Computed values

formula, space group, system, functional, result
Li2WO4, I-4, spin-unpolarized, DFT-PBE, density 4.41 g/cm³; cohesive energy 5.69 eV/atom
UNb2B4, Immm, spin-unpolarized, DFT-r2SCAN, density 9.48 g/cm³; cohesive energy 6.76 eV/atom; states at Fermi level 0.455 per eV per atom